* ruthenium monosilicide (RuSi) [Pm-3m], relaxed [100] tensile loading at a fixed hydrostatic pressure of 8 GPa, with the pressurized crystal as the stress and strain reference: r2SCAN strain enthalpy at 1% tensile strain 1.9 meV/atom, strain enthalpy at 2.5% tensile strain 11.5 meV/atom, strain enthalpy at 5% tensile strain 43.3 meV/atom, strain enthalpy at 7.5% tensile strain 90.4 meV/atom, strain enthalpy at 8.8% tensile strain 117.1 meV/atom
* tantalum trialuminide (TaAl3) [I4/mmm], D022 structure, uniaxial tension along [100] at a constant hydrostatic pressure of 4 GPa, all other stress components relaxed, stress and strain measured from the hydrostatic state: r2SCAN strain enthalpy at 1% tensile strain 1.1 meV/atom, strain enthalpy at 2.5% tensile strain 7.0 meV/atom, strain enthalpy at 5% tensile strain 27.5 meV/atom, strain enthalpy at 7.5% tensile strain 60.3 meV/atom, strain enthalpy at 10% tensile strain 103.4 meV/atom, strain enthalpy at 12.5% tensile strain 154.4 meV/atom
* PtAl2 [Fm-3m], fluorite-type structure, under a constant hydrostatic pressure of 8 GPa, in tension along [111], other stresses relaxed, stress and strain counted from the hydrostatic state: r2SCAN (remark: past the first instability in r2SCAN) strain enthalpy at 22.5% tensile strain 235.4 meV/atom, strain enthalpy at 25% tensile strain 279.8 meV/atom, strain enthalpy at 27.5% tensile strain 327.1 meV/atom, strain enthalpy at 30% tensile strain 376.5 meV/atom, strain enthalpy at 32.5% tensile strain 427.1 meV/atom, strain enthalpy at 35% tensile strain 478.3 meV/atom